{"formula": "HfIrRhSn", "sg": "I-4m2", "case": "Zr substituting for Hf, 1 in 8", "xc": "mBEEF", "remark": "doubtful: it includes the strain energy of another functional's geometry", "substitutional energy [eV]": 0.02}
{"formula": "Ba3Ir4Ge4", "sg": "I-42m", "case": "Ru substituting for Ir, 1 in 12", "xc": "r2SCAN+rVV10", "electronic density of states near the Fermi level (within about 0.4 eV) [states/eV per atom]": 0.539}
{"formula": "Ag2AsO6V", "sg": "P-1, no. 2", "case": "Ti_{V} center, 1 in 4", "xc": "r2SCAN", "substitutional energy [eV]": -0.38}
{"formula": "TaWMo3N5", "sg": "P3m1", "case": "Mn substituting for W, 1 in 4", "xc": "MACE-MPA-0 (machine-learned potential)", "substitutional energy [eV]": -0.20}
{"formula": "barium metaniobate (BaNb2O6)", "sg": "Pbam, no. 55", "case": "(100)-oriented surface, 12.1 Å film", "xc": "PBEsol", "surface energy σ [J m-2]": 0.71}
{"formula": "HfS2SnTe2", "sg": "P2/m, no. 10", "case": "2D sheet, 2 layers", "xc": "LDA", "electronic density of states near the Fermi level (within about 0.2 eV) [states/eV per atom]": 0.161}
{"formula": "Nb2O8TiZn", "sg": "P2, no. 3", "case": "neutral Ti_{i} center, 24-atom cell", "xc": "r2SCAN", "displacement d_max of the most displaced host atom [Å]": 0.325}
{"formula": "V4W5", "sg": "I4/mmm, no. 139", "xc": "PBEsol", "electronic density of states near the Fermi level (within about 0.4 eV) [states/eV per atom]": 0.795}